Calculated properties

cubic AlPt (P213), freestanding 0.73 nm thick membrane with (100) surface orientation, made, 6 atomic layers, both faces Al/Pt-terminated and cut 0.92 Å above the next Al/Pt layer, with 4.2 F atoms/nm² adsorbed in an ordered layer on the top face by r2SCAN meta-GGA => adsorption height of F relative to the highest film atom 1.58 Å, shortest F(ads)–Al interatomic distance 1.67 Å